Calculated properties

A neutral Nb-on-Mo antisite (Nb_Mo) in NbMoS2Se2 (P-6m2) (24-atom host supercell) was studied in PBE+D2 (remark: doubtful), where its average DOS within approximately ±0.4 eV of the Fermi level equals 0.524 states/eV per atom.